First-principles data

Q: What does DFT (PBEsol) give for Co (space group Fm-3m) (stretched along [110], otherwise unconstrained)?
A: The magnetic moment per 1-atom cell at 0% tensile strain is 1.61 Bohr magnetons, the magnetic moment per 1-atom cell at 1% tensile strain is 1.61 Bohr magnetons, the magnetic moment per 1-atom cell at 2.5% tensile strain is 1.62 Bohr magnetons and the magnetic moment per 1-atom cell at 5% tensile strain is 1.63 Bohr magnetons.

Q: What does DFT (PBEsol) give for Fe (space group Im-3m) (pure shear stress on the (123) plane in the [11-1] direction)?
A: The μ_tot per 1-atom cell (shear strain γ = 0%) is 2.1 Bohr magnetons, the μ_tot per 1-atom cell (shear strain γ = 1.4%) is 2.1 Bohr magnetons, the μ_tot per 1-atom cell (shear strain γ = 3.5%) is 2.1 Bohr magnetons, the μ_tot per 1-atom cell (shear strain γ = 7%) is 2.11 Bohr magnetons, the μ_tot per 1-atom cell (shear strain γ = 10.5%) is 2.13 Bohr magnetons and the μ_tot per 1-atom cell (shear strain γ = 14%) is 2.17 Bohr magnetons.